DFT results

compound & space group & system & functional & mean density of states in a window of roughly ±0.2 eV centred on EF [states/eV per atom] \\
\hline
Ag5F3Cl2 & R-3m, no. 166 & under 3 GPa pressure & TPSS & 0.182 \\